Computed values

[r2SCAN] InGaZnO4 in a low-density amorphous state at 4.75 g/cm³, In atom (bonded to 5 O and 1 H; to 6 O without the defect; 2.11 Å from the defect) at an O vacancy holding one H (charge +1; as H on metal; the missing O was bonded to 2 In and 1 Zn; nearest metals In at 1.7 Å, In at 2.4 Å, Ga at 3.1 Å, Zn at 3.3 Å and In at 3.6 Å) (remark: such values missed their lab check, which had only other elements; a learned potential made the glass): quadrupole coupling C_Q of ¹¹⁵In = 200 MHz, field-gradient asymmetry η = 0.68
[LAK on r²SCAN geometries] amorphous indium gallium zinc oxide with an atomic ratio of In:Ga:Zn = 2:1:2, In atom (bonded to 5 O; 3.32 Å from the defect) at interstitial H (charge -1; as H on metal; nearest metals In at 1.9 Å, In at 2.0 Å, Zn at 3.1 Å, Zn at 3.2 Å and In at 3.3 Å) (remark: such values missed their lab check, which had only other elements; a learned potential made the glass; the structure isn't a minimum in HSE06; usually not the lowest form at this charge): quadrupole coupling C_Q of ¹¹⁵In = 271 MHz